{"formula": "V3MnGa2C2", "sg": "P3m1", "case": "Cr-on-Mn substitution, 1-in-4 replacement", "xc": "r2SCAN+rVV10", "N(E) within ~0.4 eV of EF [states/eV per atom]": 0.477, "spin polarization near EF [%]": -5.95, "maximum site-projected spin moment [μB]": 2.835}
{"formula": "SnSi4CGe4", "sg": "I-4m2", "case": "P-on-C substitution, 1-in-5 replacement", "xc": "DFT (PBEsol)", "N(E) within ~0.4 eV of EF [states/eV per atom]": 0.178}
{"formula": "Sn2Te3", "sg": "R-3m", "case": "Se-on-Te substitution (3-fold site), 1-in-21 replacement", "xc": "r2SCAN meta-GGA", "N(E) within ~0.4 eV of EF [states/eV per atom]": 0.438}
{"formula": "Nb7Ir6", "sg": "R-3m", "case": "neutral N interstitial, cell size N_atoms = 52", "xc": "MS-B86bl", "N(E) within ~0.4 eV of EF [states/eV per atom]": 0.780}